amorphous TiO2 with 4.1 OH per 100 Å² of surface, reaction butanal → butanal* (bound by its C and its O), simulation cell cross-section 1.46 nm²
functional: r2SCAN+rVV10
remark: one patch of a glass that a learned potential made
bond distance of the new C-O bond in the final state: 1.55 Å
bond distance of the new O-Ti bond in the final state: 1.88 Å

monoclinic HfO2(-111) ALD starting surface with 2.3 terminal hydroxyls and 2.3 bridging hydroxyls (OH) per nm², reaction O-Hf(C5H5)(NMe2)2* + O3 → O-Hf(C5H5)(NMe2)(NMeCH2-OOOH)* (oxidant's insertion; following O-H* + HfCp(NMe2)3 → O-Hf(C5H5)(NMe2)2* + HNMe2; the grafted Hf is bonded to two O of the surface), periodic surface cell, 1.31 nm²
functional: r2SCAN+rVV10
product-state bond length of the newly formed C–O bond: 1.48 Å
product-state bond length of the newly formed H–O bond: 0.97 Å

H-terminated Si(100)-(2×1), one H per dimer atom, etch step (*Si)2(*SiH)CH + H2O2(g) → (*Si)2CH(OH) + *SiH(OH) (H2O2 breaking the C-Si dimer bond; C in place of the reacting Si atom), 1.18 nm^2 surface supercell
functional: r2SCAN+rVV10
length of the C–O bond formed in the reaction, in the product geometry: 1.45 Å
length of the Si–O bond formed in the reaction, in the product geometry: 1.64 Å